{"compound": "AgAuP₄", "space_group": "Cmmm, No. 65", "method": "r²SCAN", "V/N [Å^3/atom]": 20}
{"compound": "Ac₂CuO₄", "space_group": "I4/mmm, No. 139", "method": "r²SCAN", "nearest-neighbour bond length d(Cu–O) [Å]": 1.92, "nearest-neighbour bond length d(Ac–O) [Å]": 2.49}
{"compound": "Ba3Fe2TiO9", "space_group": "P-3m1", "method": "r2SCAN+U", "elastic tensor component C11 [GPa]": 248, "elastic tensor component C12 [GPa]": 90.3, "elastic tensor component C13 [GPa]": 71.2, "elastic tensor component C33 [GPa]": 279, "elastic tensor component C44 [GPa]": 59.9, "elastic tensor component C14 [GPa]": -6.6}
{"compound": "BaCrF4", "space_group": "C2/m", "method": "HSE", "calculated minimum vertical gap between the valence and conduction bands [eV]": 4.93}
{"compound": "C9H6Cl3NO", "space_group": "P21/c", "method": "r2SCAN+rVV10", "average Bader charge of C [e]": 0.29, "average Bader charge of H [e]": 0.10, "average Bader charge of O [e]": -1.21, "average Bader charge of N [e]": -1.33, "average Bader charge of Cl [e]": -0.23}
{"compound": "Cu₂ZnSnSe₂S₂", "space_group": "Fmm2, No. 42", "method": "r²SCAN", "Sn 5p PDOS per atom integrated over occupied states": 2.0, "Se 4p PDOS per atom integrated over occupied states": 4.8, "mean energy of the filled selenium 4p states measured from the valence band edge [eV]": -3.73, "S 3p PDOS per atom integrated over occupied states": 4.9, "mean energy of the filled sulfur 3p states measured from the valence band edge [eV]": -4.30}
{"compound": "SrPdV₂O₈", "space_group": "P-3m1, No. 164", "method": "r²SCAN", "electron DOS effective mass [mₑ]": 24, "N_c at 300 K [per cm³]": 3e+21, "ΔE to next CB [eV]": 0.00, "hole mass [mₑ]": 2.9, "hole DOS effective mass [mₑ]": 6.1, "effective density of states for holes at T = 300 K [per cm³]": 3.8e+20}
{"compound": "Ba₂YGaTe₅", "space_group": "Cmc2₁, No. 36", "method": "r2SCAN+rVV10", "Te 5s PDOS per atom integrated over occupied states": 1.8, "mean energy of the filled tellurium 5s states measured from the valence band edge [eV]": -10.27, "Te 5p PDOS per atom integrated over occupied states": 4.8, "mean energy of the filled tellurium 5p states measured from the valence band edge [eV]": -1.75}
{"compound": "Ca2Pd6SiP", "space_group": "Pmmn", "method": "r²SCAN", "V_zz at the P nucleus [×10²¹ V/m²]": 1.98, "η of the EFG at P": 0.23}
{"compound": "Nd₆TcO₁₂", "space_group": "R-3, No. 148", "method": "r²SCAN", "remark": "4f levels left out", "energy above the convex hull [meV per atom]": 0.0, "density ρ [g/cm3]": 6.67, "M_tot (excl. 4f) [μB per formula unit]": 1}
{"compound": "K₂FeC₄O₄", "space_group": "Fddd, No. 70", "method": "r²SCAN", "K 3p PDOS per atom integrated over occupied states": 6.0, "mean energy of the filled potassium 3p states measured from the valence band edge [eV]": -13.46, "Fe 3d PDOS per atom integrated over occupied states": 6.9, "mean energy of the filled iron 3d states measured from the valence band edge [eV]": -1.72, "C 2p PDOS per atom integrated over occupied states": 2.3, "mean energy of the filled carbon 2p states measured from the valence band edge [eV]": -5.13}
{"compound": "CaAu2P4", "space_group": "Fddd", "method": "r²SCAN", "elastic tensor component C11 [GPa]": 91.7, "elastic tensor component C12 [GPa]": 72.7, "elastic tensor component C13 [GPa]": 42.0, "elastic tensor component C22 [GPa]": 87.3, "elastic tensor component C23 [GPa]": 25.1, "elastic tensor component C33 [GPa]": 68.8}